Calculated properties

Cs2F5OV [#107] | N12-SX | computed smallest valence-to-conduction band gap at the same k-point: 4.817 eV
L21 Co2GaMn, substitutional iridium impurity at the gallium site, 1 out of 8 | GGA-PBEsol | substitution energy: 1.70 eV